compound & space group & theory & result \\
\hline
BaSc$_{2}$F$_{8}$ & C2/m & r2SCAN & rms vibrational amplitude of F in the a direction at 298 K 0.100 angstrom; square root of the b-axis mean-square displacement of F at 298 K 0.093 angstrom; rms thermal displacement of F atoms parallel to c at 298 K 0.097 angstrom \\
Li$_{4}$PbO$_{4}$ & Cmcm & r2SCAN & rms vibrational amplitude of O in the a direction at 298 K 0.087 angstrom; square root of the b-axis mean-square displacement of O at 298 K 0.094 angstrom; rms thermal displacement of O atoms parallel to c at 298 K 0.086 angstrom \\
ZnNiSnO$_{4}$ & Imma & r2SCAN+U & rms vibrational amplitude of Zn in the a direction at 298 K 0.075 angstrom; square root of the b-axis mean-square displacement of Zn at 298 K 0.074 angstrom; rms thermal displacement of Zn atoms parallel to c at 298 K 0.074 angstrom; rms vibrational amplitude of Ni in the a direction at 298 K 0.066 angstrom; square root of the b-axis mean-square displacement of Ni at 298 K 0.067 angstrom; rms thermal displacement of Ni atoms parallel to c at 298 K 0.065 angstrom \\
CsEuBr$_{3}$ & Pnma & r2SCAN+rVV10 & rms vibrational amplitude of Br in the a direction at 298 K 0.212 angstrom; square root of the b-axis mean-square displacement of Br at 298 K 0.207 angstrom; rms thermal displacement of Br atoms parallel to c at 298 K 0.223 angstrom \\
LaYO$_{2}$Te & I4mm & r2SCAN & rms thermal displacement of Te atoms parallel to c at 298 K 0.097 angstrom; r.m.s. amplitude of thermal vibration of Te transverse to the c-axis at T = 298 K 0.111 angstrom \\
CaMg(TeO$_{3}$)$_{2}$ & C2/c & r2SCAN & rms vibrational amplitude of Ca in the a direction at 298 K 0.097 angstrom; square root of the b-axis mean-square displacement of Ca at 298 K 0.093 angstrom; rms thermal displacement of Ca atoms parallel to c at 298 K 0.111 angstrom; rms vibrational amplitude of Mg in the a direction at 298 K 0.133 angstrom; square root of the b-axis mean-square displacement of Mg at 298 K 0.100 angstrom; rms thermal displacement of Mg atoms parallel to c at 298 K 0.113 angstrom \\
Mg$_{2}$Al$_{2}$Te$_{2}$Se$_{3}$ & P$\bar{3}$m1 & r2SCAN+rVV10 & rms thermal displacement of Se atoms parallel to c at 298 K 0.108 angstrom; r.m.s. amplitude of thermal vibration of Se transverse to the c-axis at T = 298 K 0.115 angstrom \\
Ga2Ti7O6 & C2/m & r2SCAN & rms vibrational amplitude of Ga in the a direction at 298 K 0.060 angstrom; square root of the b-axis mean-square displacement of Ga at 298 K 0.078 angstrom; rms thermal displacement of Ga atoms parallel to c at 298 K 0.064 angstrom; rms vibrational amplitude of Ti in the a direction at 298 K 0.062 angstrom; square root of the b-axis mean-square displacement of Ti at 298 K 0.062 angstrom; rms thermal displacement of Ti atoms parallel to c at 298 K 0.066 angstrom \\
Li$_{5}$Sn$_{2}$ & R$\bar{3}$m & r2SCAN & rms thermal displacement of Li atoms parallel to c at 298 K 0.160 angstrom; r.m.s. amplitude of thermal vibration of Li transverse to the c-axis at T = 298 K 0.151 angstrom; rms thermal displacement of Sn atoms parallel to c at 298 K 0.101 angstrom; r.m.s. amplitude of thermal vibration of Sn transverse to the c-axis at T = 298 K 0.120 angstrom \\
YBi$_{2}$Cu$_{2}$O$_{4}$Se$_{2}$ & I4/mmm & r2SCAN+rVV10 & rms thermal displacement of O atoms parallel to c at 298 K 0.094 angstrom; r.m.s. amplitude of thermal vibration of O transverse to the c-axis at T = 298 K 0.077 angstrom; rms thermal displacement of Se atoms parallel to c at 298 K 0.096 angstrom; r.m.s. amplitude of thermal vibration of Se transverse to the c-axis at T = 298 K 0.102 angstrom \\
Na$_{2}$Ca$_{3}$Br$_{8}$ & C2/m & r2SCAN+rVV10 & rms vibrational amplitude of Na in the a direction at 298 K 0.197 angstrom; square root of the b-axis mean-square displacement of Na at 298 K 0.179 angstrom; rms thermal displacement of Na atoms parallel to c at 298 K 0.223 angstrom; rms vibrational amplitude of Ca in the a direction at 298 K 0.180 angstrom; square root of the b-axis mean-square displacement of Ca at 298 K 0.157 angstrom; rms thermal displacement of Ca atoms parallel to c at 298 K 0.152 angstrom \\
NiPSe$_{3}$ & C2/m & r2SCAN+rVV10 & rms vibrational amplitude of Ni in the a direction at 298 K 0.090 angstrom; square root of the b-axis mean-square displacement of Ni at 298 K 0.092 angstrom; rms thermal displacement of Ni atoms parallel to c at 298 K 0.118 angstrom; rms vibrational amplitude of P in the a direction at 298 K 0.080 angstrom; square root of the b-axis mean-square displacement of P at 298 K 0.080 angstrom; rms thermal displacement of P atoms parallel to c at 298 K 0.105 angstrom \\
Sc$_{3}$CoC$_{4}$ & Immm & r2SCAN & rms vibrational amplitude of Sc in the a direction at 298 K 0.059 angstrom; square root of the b-axis mean-square displacement of Sc at 298 K 0.058 angstrom; rms thermal displacement of Sc atoms parallel to c at 298 K 0.058 angstrom; rms vibrational amplitude of Co in the a direction at 298 K 0.066 angstrom; square root of the b-axis mean-square displacement of Co at 298 K 0.054 angstrom; rms thermal displacement of Co atoms parallel to c at 298 K 0.053 angstrom \\
Ba$_{3}$Si$_{2}$As$_{4}$ & C2/c & r2SCAN+rVV10 & rms vibrational amplitude of Ba in the a direction at 298 K 0.112 angstrom; square root of the b-axis mean-square displacement of Ba at 298 K 0.108 angstrom; rms thermal displacement of Ba atoms parallel to c at 298 K 0.122 angstrom; rms vibrational amplitude of Si in the a direction at 298 K 0.091 angstrom; square root of the b-axis mean-square displacement of Si at 298 K 0.095 angstrom; rms thermal displacement of Si atoms parallel to c at 298 K 0.099 angstrom \\
Gd$_{4}$Zr$_{3}$O$_{12}$ & P$\bar{1}$ & r2SCAN & rms vibrational amplitude of O in the a direction at 298 K 0.075 angstrom; square root of the b-axis mean-square displacement of O at 298 K 0.076 angstrom; rms thermal displacement of O atoms parallel to c at 298 K 0.083 angstrom \\
La2FeGaO6 & P21/c & r2SCAN+U & rms vibrational amplitude of Ga in the a direction at 298 K 0.059 angstrom; square root of the b-axis mean-square displacement of Ga at 298 K 0.059 angstrom; rms thermal displacement of Ga atoms parallel to c at 298 K 0.058 angstrom; rms vibrational amplitude of O in the a direction at 298 K 0.080 angstrom; square root of the b-axis mean-square displacement of O at 298 K 0.085 angstrom; rms thermal displacement of O atoms parallel to c at 298 K 0.081 angstrom \\
NiFeO(PO4) & Pnma & r2SCAN+U & rms vibrational amplitude of P in the a direction at 298 K 0.065 angstrom; square root of the b-axis mean-square displacement of P at 298 K 0.059 angstrom; rms thermal displacement of P atoms parallel to c at 298 K 0.066 angstrom; rms vibrational amplitude of O in the a direction at 298 K 0.087 angstrom; square root of the b-axis mean-square displacement of O at 298 K 0.085 angstrom; rms thermal displacement of O atoms parallel to c at 298 K 0.085 angstrom \\
Sc$_{2}$Se$_{3}$ & R$\bar{3}$ & r2SCAN & rms thermal displacement of Sc atoms parallel to c at 298 K 0.095 angstrom; r.m.s. amplitude of thermal vibration of Sc transverse to the c-axis at T = 298 K 0.093 angstrom; rms thermal displacement of Se atoms parallel to c at 298 K 0.093 angstrom; r.m.s. amplitude of thermal vibration of Se transverse to the c-axis at T = 298 K 0.090 angstrom \\
Na$_{2}$CaVO(PO$_{4}$)$_{2}$ & Pnma & r2SCAN+U & rms vibrational amplitude of Na in the a direction at 298 K 0.117 angstrom; square root of the b-axis mean-square displacement of Na at 298 K 0.106 angstrom; rms thermal displacement of Na atoms parallel to c at 298 K 0.111 angstrom; rms vibrational amplitude of Ca in the a direction at 298 K 0.085 angstrom; square root of the b-axis mean-square displacement of Ca at 298 K 0.080 angstrom; rms thermal displacement of Ca atoms parallel to c at 298 K 0.093 angstrom \\
Ca$_{2}$As & I4/mmm & r2SCAN+rVV10 & rms thermal displacement of Ca atoms parallel to c at 298 K 0.105 angstrom; r.m.s. amplitude of thermal vibration of Ca transverse to the c-axis at T = 298 K 0.115 angstrom; rms thermal displacement of As atoms parallel to c at 298 K 0.082 angstrom; r.m.s. amplitude of thermal vibration of As transverse to the c-axis at T = 298 K 0.103 angstrom \\
YPd2O4 & I41/a & r2SCAN & rms thermal displacement of Y atoms parallel to c at 298 K 0.067 angstrom; r.m.s. amplitude of thermal vibration of Y transverse to the c-axis at T = 298 K 0.072 angstrom; rms thermal displacement of Pd atoms parallel to c at 298 K 0.055 angstrom; r.m.s. amplitude of thermal vibration of Pd transverse to the c-axis at T = 298 K 0.070 angstrom; rms thermal displacement of O atoms parallel to c at 298 K 0.068 angstrom; r.m.s. amplitude of thermal vibration of O transverse to the c-axis at T = 298 K 0.081 angstrom \\
BaCaZnP$_{2}$ & Cmc2$_{1}$ & r2SCAN+rVV10 & rms vibrational amplitude of Ba in the a direction at 298 K 0.095 angstrom; square root of the b-axis mean-square displacement of Ba at 298 K 0.094 angstrom; rms thermal displacement of Ba atoms parallel to c at 298 K 0.122 angstrom; rms vibrational amplitude of Ca in the a direction at 298 K 0.090 angstrom; square root of the b-axis mean-square displacement of Ca at 298 K 0.103 angstrom; rms thermal displacement of Ca atoms parallel to c at 298 K 0.086 angstrom \\
Sr$_{2}$Ca$_{2}$As$_{2}$O & I4/mmm & r2SCAN+rVV10 & rms thermal displacement of O atoms parallel to c at 298 K 0.116 angstrom; r.m.s. amplitude of thermal vibration of O transverse to the c-axis at T = 298 K 0.075 angstrom \\
YIr$_{3}$B$_{2}$ & P6/mmm & r2SCAN & rms thermal displacement of Y atoms parallel to c at 298 K 0.062 angstrom; r.m.s. amplitude of thermal vibration of Y transverse to the c-axis at T = 298 K 0.091 angstrom; rms thermal displacement of Ir atoms parallel to c at 298 K 0.093 angstrom; r.m.s. amplitude of thermal vibration of Ir transverse to the c-axis at T = 298 K 0.059 angstrom; rms thermal displacement of B atoms parallel to c at 298 K 0.071 angstrom; r.m.s. amplitude of thermal vibration of B transverse to the c-axis at T = 298 K 0.090 angstrom \\